With LAK on r²SCAN geometries, we obtain for an O atom (bonded to 3 In and 1 Ga; 3.74 Å from the defect) at interstitial H (charge -1; as a hydroxyl; nearest metals Ga at 2.4 Å, Ga at 2.5 Å, Zn at 2.8 Å, Ga at 2.9 Å and Ga at 3.1 Å) in am-InGaZnO4 (remark: such values missed their lab check; a learned potential made the glass; metals trap two of the electrons, and in HSE06 such forms are almost never as stable as charge +1; the sign means little, as η is near 1) a ¹⁷O C_Q of -1.67 MHz.